Computed values

Task: estimate the r2SCAN+D3(BJ) result for ordered SnS1.5Se0.5 (Cm, #8).
Answer: E_form -0.54 eV per atom

Task: estimate the vdW-DF-cx result for ordered GeS0.5Se0.5 (P21/m, #11).
Answer: E_form -0.36 eV per atom

Task: estimate the PET-OMat-S (machine-learned potential) result for ordered InP0.8As0.2 (R3m, #160).
Answer: E_form -0.23 eV per atom

Task: estimate the DFT (r2SCAN) result for a freestanding sheet of ordered Hf0.5Zr0.5SeTe (P2/m, #10) (layer count 1) (remark: doubtful: it includes the strain energy of another functional's geometry).
Answer: E_form -1.26 eV per atom

Task: estimate the DFT-PBE result for ordered InSb0.25As0.75 (Cm, #8).
Answer: E_form -0.20 eV per atom

Q: What does DFT-PBEsol give for ordered Cd0.5Hg0.5S0.5Se0.5 (P3m1, #156) (remark: doubtful: it includes the strain energy of another functional's geometry)?
A: The E_form is -0.35 eV per atom.

Task: estimate the SevenNet-l3i5+D3(BJ) (machine-learned potential) result for α-Al2O3 (R-3c).
Answer: E_form -3.11 eV per atom
Measurements on it find a formation enthalpy of -399.09 kcal/mol (corundum (α), 298 K).

Task: estimate the RPBE result for Pd6Bi3SbSe4 (Cm, #8).
Answer: E_form -0.35 eV per atom

Q: What does MACE-MPA-0+D3(BJ) (machine-learned potential) give for ZnHfO3 (R3c)?
A: The E_form is -2.84 eV per atom.

Task: estimate the DFT-PBE result for LiAg3Se2 (C2/m, #12) (remark: doubtful: it includes the strain energy of another functional's geometry).
Answer: E_form -0.32 eV per atom

Task: estimate the PW91 result for molybdenum monophosphide (P63/mmc, #194) (remark: doubtful: it includes the strain energy of another functional's geometry).
Answer: E_form -0.61 eV per atom

Q: What does MACE-MPA-0 (machine-learned potential) give for ordered W0.5Mo0.5Te2 (Cm, #8) (remark: doubtful: it includes the strain energy of another functional's geometry)?
A: The E_form is -0.17 eV per atom.

Q: What does r2SCAN+rVV10 give for Ge4SOSeTe (Pm, #6)?
A: The E_form is -0.33 eV per atom.

Task: estimate the PET-OMat-S (machine-learned potential) result for ordered Na3BSe2.5S0.5 (P1, #1).
Answer: E_form -0.83 eV per atom

Task: estimate the revTPSS result for ZrNb3B8 (P6/mmm) (remark: doubtful: it includes the strain energy of another functional's geometry).
Answer: E_form -0.86 eV per atom

Q: What does DFT-PBE give for Pd3IrPt2Ge3 (Pm, #6) (remark: doubtful: it includes the strain energy of another functional's geometry)?
A: The E_form is -0.36 eV per atom.

Task: estimate the DFT (LDA) result for ordered In0.5Al0.5As0.75Sb0.25 (Amm2, #38).
Answer: E_form -0.25 eV per atom

Q: What does PET-OMat-S (machine-learned potential) give for MoC (F-43m)?
A: The E_form is 0.40 eV per atom.
Experiment gives MoC (phase not stated) a formation enthalpy of -8.368 kJ/mol, or -0.04336 eV/atom (298 K).

Task: estimate the DFT-PBEsol result for thallium arsenic selenide (R3m, #160).
Answer: E_form -0.26 eV per atom

Task: estimate the DFT-PBEsol result for Ti2WGe6 (C222).
Answer: E_form -0.38 eV per atom

Task: estimate the PET-MAD-S 1.6+D3(BJ) (machine-learned potential) result for Al4BSb5 (Imm2, #44).
Answer: E_form -0.04 eV per atom

Q: What does DFT-PBEsol give for NbWMo (P3m1, #156)?
A: The E_form is -0.08 eV per atom.

Q: What does DFT-PBEsol give for Al3In2P3Sb2 (Cm)?
A: The E_form is -0.23 eV per atom.

Q: What does PW91 give for L12 AgAu3 (Pm-3m)?
A: The E_form is -0.05 eV per atom.

Task: estimate the PBE+D3(BJ) result for ordered Cd0.2Zn0.8S0.6Te0.4 (R3m, #160).
Answer: E_form -0.66 eV per atom

Task: estimate the DFT-PBE result for α-anhydrous cadmium sulfate.
Answer: E_form -1.36 eV per atom
When it is measured, the formation enthalpy is -933.5 kJ/mol (298 K).

Q: What does rev-vdW-DF2 give for Pt3TeSe5 (P3m1, #156)?
A: The E_form is -0.34 eV per atom.

Q: What does DFT (r2SCAN) give for Al8As7Sb (C2)?
A: The E_form is -0.58 eV per atom.

Task: estimate the optB88-vdW result for a sheet of TaSe2 (P63/mmc) (1 layer).
Answer: E_form -0.76 eV per atom

Q: What does PET-MAD-S 1.6 (machine-learned potential) give for Si2Ge3C7 (Cm, #8)?
A: The E_form is 0.68 eV per atom.

Task: estimate the PET-OMat-S (machine-learned potential) result for TaNiSi (F-43m, #216).
Answer: E_form -0.33 eV per atom

Task: estimate the DFT (LDA) result for MgO (Fm-3m) (remark: doubtful: it includes the strain energy of another functional's geometry).
Answer: E_form -3.06 eV per atom
When it is measured, the formation enthalpy is -601.7 kJ/mol (NaCl type, 298 K).